Simulation summary

When LaLuSe2 (R-3m) is calculated with r²SCAN, the net magnetic moment μ is 0.00 μ_B/atom. When CdZn2Te3 (Cc) is calculated with r2SCAN+rVV10, the net magnetic moment μ is 0.00 μ_B/atom.